DFT results

formula  symmetry  theory  result
monoclinic AsBa6I3Pt2  C2/m, no. 12  r2SCAN+rVV10  spin contribution to the total magnetic moment with SOC 0.51 μB per formula unit
KCeBr4  C2/m  r2SCAN+rVV10  electron effective mass along the b axis 7.5 m_0
orthorhombic Ag3Ba  Pmmn, no. 59  r2SCAN  bare Drude plasma energy 4.11 eV; minimum principal-axis bare plasma energy ħω_p,min 2.02 eV; energy of the lowest-lying plasmon 3.68 eV; spectral width of the transmission window above the plasmon 0.00 eV; −ε′/ε″ (633 nm) 0.94; total solar absorptance of an opaque surface 34 %
triclinic Cr3Mn3O16W2  P1, no. 1  r2SCAN+U  magnetization 0.82 T
rhombohedral BaNi9Sc2  R-3m, no. 166  r2SCAN  net magnetization 0.2 Bohr magnetons per atom
monoclinic F7LaRb3  Cm, no. 8  r2SCAN  ω_p 0.93 eV; square root of the mean-square Fermi velocity 1.79 ×10⁵ m/s; figure of merit ρ_0λ 107 ×10⁻¹⁶ Ω m²; plasma frequency along the direction where it is lowest 0.10 eV; plasma frequency along the direction where it is highest 1.60 eV; resistivity × MFP along the best axis 36.2 ×10⁻¹⁶ Ω m²
Na2Li2B2O5  Cmcm  HSE06  calculated band gap E_g 6.3 eV
tetragonal Cl4CoFe  P-42c, no. 112  r2SCAN+U+rVV10  m_e* (∥ ab) 8.3 m_0; effective mass of electrons along the crystallographic c axis 5.8 m_0
rhombohedral Ca3Te2  R-3m, no. 166  r2SCAN+rVV10  L* value 50; CIELAB red-green coordinate a* 3; CIE 1976 b* coordinate 3; chroma (C*_ab) 5
triclinic C12H8Cl2O9Pb2S2  P-1, no. 2  r2SCAN+rVV10 shifted to the HSE06 gap  real part of the refractive index at 589 nm with the electric field 36° off the a axis 1.71; refractive index at 589 nm in a direction 51° from the b axis 1.94; n (λ = 589 nm, E at 19° to c) 2.09
tetragonal BaMn2O5Y  P4/nmm, no. 129  HSE06  calculated minimum direct band gap 1.94 eV
CaAu4In  Cmmm  r2SCAN  hyperbolic bandwidth 0.00 eV; average interband contribution to Im(ε) in the 800–2500 nm range 37
CDO-type zeolite silicon(IV) oxide  Cmcm, no. 63  r2SCAN  average net Bader charge per Si atom 3.37 e; average net Bader charge per O atom -1.69 e
orthorhombic Ca2Pt3Y  Cmmm, no. 65  r2SCAN  Fermi-level DOS projected onto Ca 3d orbitals (per eV per Ca atom) 0.29; Fermi-level DOS projected onto Y 4d orbitals (per eV per Y atom) 0.60; Fermi-level DOS projected onto Pt 5d orbitals (per eV per Pt atom) 0.12
monoclinic Nb6RuTi2  C2/m, no. 12  r2SCAN  interband ε_2 at 3 eV 18; interband ε_2 at 5 eV 15
CaIrInSn  Amm2  r2SCAN  density of states at the Fermi energy including spin-orbit interaction 0.40 per eV per atom